Relaxed structures from a DFT study of the aqueous cleavage of the Ti-N bond of Ti(OH)3-NH2 (a cluster model of the oxidised surface of a nitride of Ti) by H3PO4; 3 further explicit waters

They can include metastable forms and fragments. Learned potentials proposed many of the starting structures.

An intermediate (14 H, 1 N, 10 O, 1 P and 1 Ti atoms, singlet), relaxed in B3LYP-D4 in a continuum of water:
27
pbc="F F F"
O 1.348 2.464 0.989
Ti 0.299 1.072 0.472
O -1.353 1.909 0.4
O 0.104 0.178 2.155
N 0.71 1.659 -1.641
O -0.314 -3.073 -0.8
P -0.975 -1.938 -0.091
O -0.871 -2.098 1.484
O -2.517 -1.941 -0.445
O -0.419 -0.547 -0.427
O -3.591 0.347 0.248
O 2.23 -2.196 -1.322
O 2.19 -0.01 0.214
H 2.261 2.733 0.811
H 2.873 -2.851 -1.01
H 0.884 0.134 2.73
H 1.693 1.54 -1.898
H 0.474 2.639 -1.814
H 0.16 1.095 -2.292
H -1.449 2.862 0.551
H 1.342 -2.608 -1.167
H -2.813 0.957 0.328
H -3.989 0.326 1.132
H -2.987 -1.09 -0.159
H 2.222 -0.824 -0.369
H 2.984 0.509 0.019
H -0.493 -1.248 1.903

The products' complex (14 H, 1 N, 10 O, 1 P and 1 Ti atoms, singlet), relaxed in B3LYP-D4 in a continuum of water:
27
pbc="F F F"
O -2.675 -1.901 -1.043
Ti -0.113 1.402 -0.412
O 1.089 1.899 0.955
O 0.743 2.062 -1.906
N 3.104 0.157 1.649
O -0.664 -2.09 0.766
P 0.647 -1.84 0.036
O 0.67 -0.365 -0.474
O 0.682 -2.756 -1.296
O 1.909 -2.173 0.782
O -1.288 2.808 -0.222
O -1.636 0.475 -1.749
O -1.408 0.432 1.135
H -3.541 -1.831 -0.612
H 2.378 0.89 1.434
H -2.365 1.075 -1.97
H 2.724 -0.78 1.351
H 3.966 0.363 1.134
H -2.029 -2.079 -0.312
H 1.429 1.545 -2.357
H -0.12 -2.681 -1.84
H -2.108 2.852 0.291
H 0.979 2.765 1.375
H 3.31 0.15 2.652
H -2.061 -0.389 -1.485
H -2.359 0.564 1.001
H -1.259 -0.555 1.117

The reactants' complex (14 H, 1 N, 10 O, 1 P and 1 Ti atoms, singlet), relaxed in B3LYP-D4 in a continuum of water:
27
pbc="F F F"
O 1.365 0.074 -1.598
Ti 1.13 -0.573 -0.088
O 1.89 -2.274 -0.123
O -0.845 -1.192 -0.358
N 2.924 0.253 0.865
O -0.28 1.559 -3.023
P -1.592 1.715 -2.121
O -2.251 0.377 -1.919
O -2.558 2.557 -3.085
O -1.266 2.501 -0.877
O 0.668 -1.185 2.291
O 0.261 1.21 0.804
O -2.035 -1.744 2.026
H -2.296 3.486 -3.198
H 2.335 -2.59 -0.925
H -1.372 -1.404 0.452
H 2.949 1.274 0.812
H 3.782 -0.094 0.428
H 0.418 1.015 -2.546
H 2.972 0.003 1.857
H -1.419 -0.614 -0.953
H -0.276 -1.445 2.375
H 1.174 -1.974 2.537
H -0.352 1.729 0.191
H -0.216 1.081 1.638
H -2.694 -1.118 2.368
H -2.415 -2.625 2.17
